Computed values

[LAK on r2SCAN geometries] amorphous multicomponent oxide with In, Ga and Zn cations in a mole ratio of 5:1:3, O atom (bonded to 2 In and 2 Zn; to 3 In and 2 Zn without the defect; 3.66 Å from the defect) at interstitial H (charge -1; as a hydroxyl; nearest metals Ga at 2.4 Å, Ga at 2.6 Å, Zn at 2.6 Å, In at 2.7 Å and In at 2.8 Å) (remark: such values missed their lab check; a learned potential made the glass; it may ionize in a larger cell; metals trap two of the electrons, and in HSE06 such forms are almost never as stable as charge +1; includes a lasting rearrangement of the glass; the sign means little, as η is near 1): quadrupole coupling C_Q of ¹⁷O = 1.79 MHz